Computed values

* hydroxylated wurtzite ZnO(0001), with 5.6 bridging OH per nm², surface Zn atom (bonded to 4 O; 1.3 Å below the adsorbate-free surface's top heavy atom; Zn-O 1.96 to 2.02 Å; one of 2 alike) beside the adsorbed product of the step O-H* + O-GaMe2* → (O)2GaMe* + CH4 (earlier: GaMe3 binds at O-H and loses Me as CH4), coverage 0.92 per nm²: PBEsol ΔSCF on r2SCAN+rVV10 geometries (remark: its lab check passed, but had no case like this; the slab has an unscreened polarization field; the slab's own field lowers the top's lines by roughly 0.2 eV against the substrate's; the product may have lower forms) core-level Zn 2p3/2 binding-energy shift (relative to the substrate's own line) -0.16 eV